Calculations on the reaction Ru(tmm)(CO)3 → Ru(tmm)(CO)2* + CO* (Ru(tmm)(CO)3 = tricarbonyl(trimethylenemethane)ruthenium) at a full inhibitor layer of methanesulfonic acid (bound by MeSO3H → CH3SO3* + ½ H2; 5.4 per nm²), less one molecule per cell, on clean (111) facet of Cu (1.48 nm² supercell) with r2SCAN+rVV10 (remark: not checked against measurements; from a constrained structure, not a true saddle; the inhibitors move aside, over an unknown barrier; the reference layer relaxed to a lower form) yield a transition-state level, with the zero of energy at the separated reactants of 1.33 eV, an E_a from the adsorbed state of 1.96 eV and a change in transition-state energy due to the inhibitor (inhibited − uninhibited, most favorable site on each) of 2.09 eV. Calculations on the (110) twin boundary in monoclinic HfO2 with r2SCAN meta-GGA (remark: not checked against measurements; a lower structure may exist; the cut leaves faces that lie above the crystal's plain ones) yield a work of separation of the interface of 3.04 J/m2. Calculations on the isolated neutral H–He diatomic system (lowest electronic state found, unrestricted calculation) with scalar-relativistic r2SCAN yield a ⟨S^2⟩ at 2 Å separation of 0.75 and a ⟨S^2⟩ at 2.2 Å separation of 0.75. Calculations on a slab model of the orthorhombic Pca21 ZrO2 (100) surface (free-standing, 6 cation layers) (polar c direction, nothing adsorbed, each 51 Å² 1×2 cell with 1 O vacancy and 2 Y in place of Zr, Y in the second cation plane from the top) with LDA on r2SCAN+rVV10 geometries (remark: not checked against measurements; the doped film is only metastable) yield a dopant solution energy (bixbyite Y2O3 consumed, monoclinic ZrO2 formed) of 0.309 eV per Y and a dopant-induced shift in the vacuum-level step ΔE_vac (dopant side minus far side) of -0.36 eV. With r2SCAN+rVV10, we obtain for the reaction [C5H7O2]* + MoCl5 → Cl* + [C5H7O2]MoCl4* at a full inhibitor layer of acetylacetone (enol) (bound by Hacac + OH* → C5H7O2* + H2O; 2.0 per nm²) on amorphous TiO2 with 4.1 OH per nm² (1.46 nm² cell) (remark: not checked against measurements; in the adsorbed product the ligand only bridges to the surface; one patch of a glass that a learned potential made) a ΔE_r for forming the adsorbed products from the non-interacting reactants of -1.02 eV. With optB88-vdW//r2SCAN+rVV10, we obtain for the reaction Ru(tmm)(CO)3 → Ru(tmm)(CO)2* + CO (Ru(tmm)(CO)3 = tricarbonyl(trimethylenemethane)ruthenium) at a full inhibitor layer of CF3COOH (bound by CF3COOH + OH* → C2O2F3* + H2O; 3.4 per nm²), less one molecule per cell, on non-crystalline SiO2 with 4.1 surface OH groups per square nanometer (1.45 nm² supercell) (remark: not checked against measurements; one patch of a glass that a learned potential made; the slab has a lower form) a ΔE_r for forming the adsorbed products from the non-interacting reactants of 0.78 eV and an overall energy change of reaction from isolated reactants to isolated products of 1.01 eV. With r2SCAN+rVV10, we obtain for La-substituted polar orthorhombic ZrO2 with La on 12.5% of cation sites and 3.12% of the O sites vacant to compensate it ((001) thin film under +2% biaxial strain, one quasirandom Zr28La4O62 supercell) (remark: the polar phase is strongly distorted) a mean net Bader charge of La of 2.16 e, a mean net Bader charge of Zr of 2.68 e and a mean net Bader charge of O of -1.35 e. Calculations on a Hf atom (bonded to 6 O at 2.10 to 2.34 Å and 1 Si at 2.83 Å; 1.9 Å from the defect's centre; 1.3 Å into the orthorhombic Hf0.5Zr0.5O2 from the interface) at an O vacancy (charge -1; spin moment 1 μB; 0.3 Å into the orthorhombic Hf0.5Zr0.5O2 from the interface) in a stack of o-Hf0.5Zr0.5O2(100)/a-SiO2 heterostructure with PBEsol ΔSCF on HSE06 geometries (remark: atoms' shifts narrowly missed their lab check; one small model of the interface; the alloy is an ordered stand-in; the frozen core made Hf's shifts 21% too large in test molecules) yield an initial-state term of ΔE_B(Hf 4f) relative to the same atom in the defect-free model of -0.45 eV and a screening part of the defect-induced Hf 4f core-level shift (same atom, with vs. without the defect) of -0.60 eV.